Computed values

## PbBi3 in #166, no spin
r²SCAN+rVV10 results
ΔEf: 0.0 eV atom⁻¹

## Au4Sn in #166
r²SCAN+rVV10 results
ΔEf: 0.1 eV atom⁻¹

## Cs5NiO2(O2)2 in #2
r²SCAN+U results
ΔEf: -1.2 eV atom⁻¹

## Li2MgCdBi2 in P-4m2
r²SCAN+rVV10 results
ΔEf: -0.4 eV atom⁻¹

## NiBe3 in #11
DFT-r2SCAN results
ΔEf: -0.3 eV atom⁻¹

## CdInGaSnP4 in #16
r²SCAN+rVV10 results
ΔEf: -0.3 eV atom⁻¹

## Ba4YBi2TaO12 in #8
DFT-r2SCAN results
ΔEf: -2.7 eV atom⁻¹

## CaNiO3 in #63
DFT-r2SCAN results
ΔEf: -1.8 eV atom⁻¹

## Ag2CuO4 in #14
r²SCAN+U results
ΔEf: -0.3 eV atom⁻¹

## PdRe2O8 in #20
rev-vdW-DF2 results
ΔEf: -1.4 eV atom⁻¹

## AlB2-type TiB2
DFT-r2SCAN results
ΔEf: -1.1 eV atom⁻¹
lab value: formation enthalpy -70 kcal/mol (hexagonal)

## PbLuCuSe2S in Pnma
DFT-HSE06 results
ΔEf: -1.2 eV atom⁻¹

## Th2Pt2Au2InSn in P-3m1
DFT-PBEsol results
ΔEf: -0.8 eV atom⁻¹

## Se11S in #5
r²SCAN+rVV10 results
ΔEf: 0.0 eV atom⁻¹

## TiNb4MoSn2 in #160
DFT-r2SCAN results
ΔEf: -0.1 eV atom⁻¹

## Cu3TaTe3Se in R3m
DFT-r2SCAN results
ΔEf: -0.4 eV atom⁻¹

## Hg2ZrTe2 in #160
r²SCAN+rVV10 results
ΔEf: -0.6 eV atom⁻¹

## ZnGa2As2S in #44
DFT-r2SCAN results
ΔEf: -0.6 eV atom⁻¹

## NaMg4Ag3Sb4 in P-43m
r²SCAN+rVV10 results
ΔEf: -0.3 eV atom⁻¹

## Y3Cu2AuTe6 in P31m
DFT-r2SCAN results
ΔEf: -1.0 eV atom⁻¹

## La5Y2Ga7O21 in #146
DFT-r2SCAN results
ΔEf: -2.9 eV atom⁻¹

## TlCaF3 in #161
HSEsol results
ΔEf: -3.1 eV atom⁻¹

## Na4NbO4 in I-42m
DFT-r2SCAN results
ΔEf: -1.9 eV atom⁻¹

## MgAu2ThS4 in C2/c
DFT-HSE06 results
ΔEf: -1.2 eV atom⁻¹